| Crystal | Space group | Theory | Result |
|---|---|---|---|
| C8H10BrN3O2 | Cc | r2SCAN+rVV10 | N 2p electron count per atom (filled states) 3.7; band center ε_2p − E_VBM of occupied N states -5.76 eV; Br 4p electron count per atom (filled states) 5.7; band center ε_4p − E_VBM of occupied Br states -0.29 eV |
| PbIn2CrF8 | P-1 | r2SCAN+U | In 5p electron count per atom (filled states) 0.8; band center ε_5p − E_VBM of occupied In states -4.00 eV; Cr 3d electron count per atom (filled states) 4.3; band center ε_3d − E_VBM of occupied Cr states -1.21 eV; F 2p electron count per atom (filled states) 5.6; band center ε_2p − E_VBM of occupied F states -4.90 eV |